First-principles data

Si, Mn$_{\mathrm{Si}}$ center, charge -1, spin 2, about Cs symmetry, nucleus: Si with 4 Si at 2.32 to 2.36 Å, 3.92 Å from the atom with the most spin, mean of 2 alike by HSE06 (remark: may be spin-contaminated) -> Voronoi spin population of the atom 0.015 electrons, net s-electron spin within the atom's projector augmented-wave sphere 0.002 electrons, p contribution to the site's PAW-sphere spin magnetisation 0.004 electrons, N$_d$↑ − N$_d$↓ in the atom's PAW sphere 0.001 electrons